Calculated properties

Task: estimate the optB88-vdW on rev-vdW-DF2 geometries result for an ordered monolayer of the sulfonic acid C10H5F17O3S (R-SO3H → RSO3* + ½ H2, R = 1H,1H,2H,2H-perfluorodecyl) on clean Pt(111) single-crystal surface (3.75 molecules/nm², 1 per cell) (remark: not checked against measurements; includes a rearrangement of the surface).
Answer: reaction energy per molecule (from the uncoated surface and the gas, negative if favourable) -1.77 eV

Task: estimate the optB88-vdW on rev-vdW-DF2 geometries result for an ordered monolayer of the alcohol C4H10O (R-OH → RO* + H*, R = butyl, H* on a surface anion) on clean (001) surface of monoclinic ZrO2 (3.73 molecules/nm², 1 per cell) (remark: not checked against measurements; the surface may rebuild to a lower form).
Answer: reaction energy per molecule (from the uncoated surface and the gas, negative if favourable) -2.40 eV

Task: estimate the BEEF-vdW on rev-vdW-DF2 geometries result for an ordered monolayer of the alcohol C8H18O (R-OH → RO* + ½ H2, R = octyl) on clean Rh(111) single-crystal surface (4.6 molecules/nm², 2 per cell) (remark: not checked against measurements).
Answer: reaction energy per molecule (from the uncoated surface and the gas, negative if favourable) -0.44 eV and work function of the uncoated surface 5.36 eV